According to r2SCAN+rVV10 on rev-vdW-DF2 geometries, an ordered monolayer of the phosphonic acid C11H25O3P (R-PO(OH)2 → RPO3H* + H*, R = undecyl, H* on a surface anion) on bare (001)-oriented monoclinic HfO₂ surface (2.53 molecules per nm², 2 per cell) (remark: this kind of calculation missed its lab check; such changes were mostly too negative; protons moved, so the layer isn't quite the equation's product; includes a rearrangement of the surface) has a change in work function on coating (the step in the vacuum level, with no band bending) of -1.99 eV.

At the r2SCAN+rVV10 on rev-vdW-DF2 geometries level, an ordered monolayer of the thiol C12H26S (R-SH → RS* + H*, R = dodecyl, H* on a surface anion) on adsorbate-free anatase TiO₂(101) (2.58 molecules per nm², 1 per cell) (remark: this kind of calculation missed its lab check; such changes were mostly too negative; protons moved, so the layer isn't quite the equation's product) shows a change in work function on coating (the step in the vacuum level, with no band bending) of -1.27 eV.

At the rev-vdW-DF2 level, an ordered monolayer of the alkyne C8H6 (R-C≡CH → RCC* + ½ H2, R = phenyl) on bare Cu(111) (4.55 molecules per nm², 2 per cell) (remark: this kind of calculation missed its lab check; such changes were mostly too negative) shows a change in work function on coating of -1.80 eV.

At the rev-vdW-DF2 level, an ordered monolayer of the aminosilane C8H21NSi (O-H* + R-SiMe2(NMe2) → O-SiMe2R* + HNMe2, R = butyl) on α-quartz SiO₂(0001) slab with a geminal hydroxyl coverage of 9.7 OH/nm² (1.95 molecules per nm², 2 per cell) (remark: this kind of calculation missed its lab check; such changes were mostly too negative) shows a change in work function on coating (the step in the vacuum level, with no band bending) of -0.85 eV.

According to r2SCAN+rVV10 on rev-vdW-DF2 geometries, an ordered monolayer of the carboxylic acid C9H18O2 (R-COOH → RCOO* + ½ H2, R = octyl) on bare Ag(111) (3.97 molecules per nm², 2 per cell) (remark: this kind of calculation missed its lab check; such changes were mostly too negative) has a change in work function on coating of -0.17 eV.

According to BEEF-vdW on rev-vdW-DF2 geometries, an ordered monolayer of the carboxylic acid C13H26O2 (R-COOH → RCOO* + H*, R = dodecyl, H* on a surface anion) on adsorbate-free Cu₂O(111) (3.23 molecules per nm², 1 per cell) (remark: this kind of calculation missed its lab check; such changes were mostly too negative; a non-stoichiometric surface may be more stable; protons moved, so the layer isn't quite the equation's product; includes a rearrangement of the surface) has a change in work function on coating (the step in the vacuum level, with no band bending) of -1.05 eV.

According to r2SCAN+rVV10 on rev-vdW-DF2 geometries, an ordered monolayer of the sulfonic acid C10H5F17O3S (R-SO3H → RSO3* + H*, R = 1H,1H,2H,2H-perfluorodecyl, H* on a surface anion) on bare (001)-oriented monoclinic WO₃ surface (1.84 molecules per nm², 1 per cell) (remark: this kind of calculation missed its lab check; such changes were mostly too negative; protons moved, so the layer isn't quite the equation's product) has a change in work function on coating (the step in the vacuum level, with no band bending) of -0.67 eV.

According to BEEF-vdW on rev-vdW-DF2 geometries, an ordered monolayer of the alkyne C14H26 (Si-H* + R-C≡CH → Si-CH=CHR*, R = dodecyl) on hydrogen-terminated silicon (111) surface with a single hydrogen atom on every outermost silicon atom (3.13 molecules per nm², 2 per cell) (remark: this kind of calculation missed its lab check; such changes were mostly too negative) has a change in work function on coating (the step in the vacuum level, with no band bending) of -0.85 eV.

According to optB88-vdW on rev-vdW-DF2 geometries, an ordered monolayer of the phosphonic acid C6H7O3P (R-PO(OH)2 → RPO3H* + ½ H2, R = phenyl) on bare W(110) (4.04 molecules per nm², 2 per cell) (remark: this kind of calculation missed its lab check; such changes were mostly too negative; noisy by about 0.05 eV) has a change in work function on coating of -2.97 eV.

At the rev-vdW-DF2 level, an ordered monolayer of the phosphonic acid C4H11O3P (R-PO(OH)2 → RPO3H* + ½ H2, R = butyl) on bare Ru(0001) (3.97 molecules per nm², 1 per cell) (remark: this kind of calculation missed its lab check; such changes were mostly too negative) shows a change in work function on coating of -2.55 eV.

At the rev-vdW-DF2 level, an ordered monolayer of the thiol C4H10S (R-SH → RS* + H*, R = butyl, H* on a surface anion) on bare (-111)-oriented monoclinic ZrO₂ surface (4.51 molecules per nm², 2 per cell) (remark: this kind of calculation missed its lab check; such changes were mostly too negative; protons moved, so the layer isn't quite the equation's product) shows a change in work function on coating (the step in the vacuum level, with no band bending) of -0.79 eV.

According to r2SCAN+rVV10 on rev-vdW-DF2 geometries, an ordered monolayer of the sulfonic acid C4H10O3S (R-SO3H → RSO3* + ½ H2, R = butyl) on clean Mo(110) single-crystal surface (4.77 molecules per nm², 1 per cell) (remark: this kind of calculation missed its lab check; such changes were mostly too negative) has a change in work function on coating of -3.18 eV.

According to optB88-vdW on rev-vdW-DF2 geometries, an ordered monolayer of the aminosilane C6H17NSi (O-H* + R-SiMe2(NMe2) → O-SiMe2R* + HNMe2, R = ethyl) on hydroxyl-terminated α-Al₂O₃(0001) (bridging OH, 15.3 nm⁻²) (2.04 molecules per nm², 2 per cell) (remark: this kind of calculation missed its lab check; such changes were mostly too negative) has a change in work function on coating (the step in the vacuum level, with no band bending) of 0.26 eV.

At the BEEF-vdW on rev-vdW-DF2 geometries level, an ordered monolayer of the thiol C12H26S (R-SH → RS* + ½ H2, R = dodecyl) on clean Ta(110) single-crystal surface (5.21 molecules per nm², 2 per cell) (remark: this kind of calculation missed its lab check; such changes were mostly too negative) shows a change in work function on coating of -2.31 eV.

According to optB88-vdW on rev-vdW-DF2 geometries, an ordered monolayer of the thiol C4H10S (R-SH → RS* + H*, R = butyl, H* on a surface anion) on bare wurtzite ZnO(10-10) (2.98 molecules per nm², 1 per cell) (remark: this kind of calculation missed its lab check; such changes were mostly too negative) has a change in work function on coating (the step in the vacuum level, with no band bending) of -1.51 eV.

According to optB88-vdW on rev-vdW-DF2 geometries, an ordered monolayer of the phosphonic acid C11H25O3P (R-PO(OH)2 → RPO3H* + ½ H2, R = undecyl) on clean Co(0001) single-crystal surface (4.76 molecules per nm², 1 per cell) (remark: this kind of calculation missed its lab check; such changes were mostly too negative; noisy by about 0.05 eV) has a change in work function on coating of -1.69 eV.

According to rev-vdW-DF2, an ordered monolayer of the phosphonic acid C4H11O3P (R-PO(OH)2 → RPO3H* + ½ H2, R = butyl) on clean Au(111) single-crystal surface (3.92 molecules per nm², 2 per cell) (remark: this kind of calculation missed its lab check; such changes were mostly too negative; without the herringbone reconstruction) has a change in work function on coating of -1.08 eV.

At the r2SCAN+rVV10 on rev-vdW-DF2 geometries level, an ordered monolayer of the thiol C12H26S (R-SH → RS* + ½ H2, R = dodecyl) on bare Rh(111) (5.36 molecules per nm², 1 per cell) (remark: this kind of calculation missed its lab check; such changes were mostly too negative) shows a change in work function on coating of -1.97 eV.

According to BEEF-vdW on rev-vdW-DF2 geometries, an ordered monolayer of the thiol C2H6S (R-SH → RS* + ½ H2, R = ethyl) on adsorbate-free TiN(100) (3.2 molecules per nm², 2 per cell) (remark: this kind of calculation missed its lab check; such changes were mostly too negative) has a change in work function on coating of 0.89 eV.